DFT results

LDA predicts that BaO4Pb2Sr (Cmmm) (remark: doubtful: the cell and its end members may not have kept one structure) has a ΔH_mix relative to Ba3SrO4 (Cmmm) and Pb3SrO4 (Cmmm) of -33.59 meV atom⁻¹.